DFT results

We ran LAK on WAgO$_3$ (Pm$\bar{3}$m) (remark: doubtful) and found that its density of states within about 0.2 eV of the Fermi level is 0.221 states/eV per atom. We ran PET-OMat-S (machine-learned potential) on pyrochlore Bi2Sn2O7 (Fd-3m) (+3% biaxial strain in the (001) plane) and found that its energy relative to the unstrained cell is 20.21 meV/atom and its mean in-plane stress, positive in tension is 7.439 GPa.